Simulation summary

MnCo3B2 (Fmm2), (1 1 0) face, 7.2 Å slab by MACE-MPA-0 (machine-learned potential) => surface energy 2.46 J/m²
RhCu4Zn5 (P4/mmm), (1 1 0) face, 4.2 Å slab by DFT-HSE06 (remark: doubtful: it includes the strain energy of another functional's geometry) => surface energy 1.23 J/m²
Al2C (P63/mmc), (11-20) face, 9.3 Å slab by rVV10 (remark: doubtful: it includes the strain energy of another functional's geometry) => surface energy 1.66 J/m²
MgLa2Co2 (C2/m), (0 1 0) face, 11.4 Å slab by DFT-r2SCAN => surface energy 0.88 J/m²
Ti3VCN3 (R3m), (11-20) face, 4.4 Å slab by DFT-r2SCAN => surface energy 3.15 J/m²
BaRhGe3 (I4mm), (100) surface, 11.3 Å film by DFT (LDA) (remark: doubtful: it includes the strain energy of another functional's geometry) => surface energy 1.06 J/m²
VAu3 (P4/nmm), (1 0 0) face, 9.3 Å slab by BEEF-vdW (remark: doubtful: it includes the strain energy of another functional's geometry) => surface energy 1.04 J/m²
Mn2Ge (I4/mmm), (0 0 1) face, 6.1 Å slab by DFT-HSE06 (remark: doubtful: it includes the strain energy of another functional's geometry) => surface energy 1.14 J/m²
LiCdBO3 (P-1), (1 1 0) face, 8.8 Å slab by DFT-r2SCAN => surface energy 1.03 J/m²
Mo3GeSi5 (Imm2), (1 1 0) face, 12.2 Å slab by DFT-HSE06 (remark: doubtful: it includes the strain energy of another functional's geometry) => surface energy 2.70 J/m²
BaCu2In (R-3m), (11-20) face, 9.0 Å slab by DFT-PBEsol => surface energy 0.86 J/m²
NbFeIrAl (F-43m), (1 1 0) face, 6.4 Å slab by optPBE-vdW (remark: doubtful: it includes the strain energy of another functional's geometry) => surface energy 2.13 J/m²
Mg4Ag5Zn (P4/mmm), (1 1 0) face, 4.6 Å slab by vdW-DF-cx (remark: doubtful: it includes the strain energy of another functional's geometry) => surface energy 1.18 J/m²
Ba2InO3Br (P4/nmm), (1 0 0) face, 8.5 Å slab by DFT-PBEsol => surface energy 0.64 J/m²
Sn4SbAs2 (I-42m), (1 0 1) face, 15.7 Å slab by DFT-HSE06 (remark: doubtful: it includes the strain energy of another functional's geometry) => surface energy 0.43 J/m²
PdNi3 (R-3m), (11-20) face, 5.1 Å slab by PET-OMat-S (machine-learned potential) => surface energy 1.98 J/m²
MoCoP (Pnma), (100) surface, 11.5 Å film by DFT-PBEsol => surface energy 3.30 J/m²
SrBi2O6 (P-31m), (11-20) face, 11.2 Å slab by PET-MAD-S 1.6+D3(BJ) (machine-learned potential) => surface energy 1.23 J/m²
TiIrZnGa (F-43m), (110) surface, 6.5 Å film by r2SCAN+SOC (remark: doubtful: it includes the strain energy of another functional's geometry) => surface energy 1.57 J/m²
TiMnRhGe (F-43m), (110) surface, 6.3 Å film by BEEF-vdW (remark: doubtful: it includes the strain energy of another functional's geometry) => surface energy 1.81 J/m²
TaCoCuAl (F-43m), (1 1 0) face, 4.2 Å slab by r2SCAN+rVV10 => surface energy 2.44 J/m²
MgRh2Ni (I-4m2), (1 0 0) face, 7.5 Å slab by SevenNet-l3i5 (machine-learned potential) => surface energy 1.48 J/m²
TiNbMoCo (Imm2), (1 0 0) face, 8.0 Å slab by DFT-PBEsol => surface energy 2.76 J/m²
Cs2CaClI3 (Immm), (0 1 0) face, 15.1 Å slab by DFT-r2SCAN => surface energy 0.15 J/m²
Cd4HgTe5 (I-4m2), (1 0 0) face, 9.2 Å slab by BEEF-vdW (remark: doubtful: it includes the strain energy of another functional's geometry) => surface energy 0.22 J/m²
ZnSiO3 (R3m), (11-20) face, 6.3 Å slab by rigid-ion Morse (force field) => surface energy 0.28 J/m²
Ca2SF2 (P-3m1), (10-11) face, 9.0 Å slab by DFT-PBEsol => surface energy 1.25 J/m²
half-Heusler TiIrAs, (1 1 0) face, 8.3 Å slab by DFT-PBEsol => surface energy 1.97 J/m²
CsCNSe (Pnma), (0 1 0) face, 6.3 Å slab by DFT-PBEsol => surface energy 0.09 J/m²
CaLaYAg (P4mm), (1 1 0) face, 7.7 Å slab by DFT-r2SCAN => surface energy 0.73 J/m²
MnFe2Co2 (Fmmm), (0 1 0) face, 7.9 Å slab by DFT-PBEsol (remark: doubtful) => surface energy 2.69 J/m²
Ti2Nb2CN3 (C2/m), (0 1 0) face, 7.6 Å slab by DFT-PBEsol => surface energy 3.01 J/m²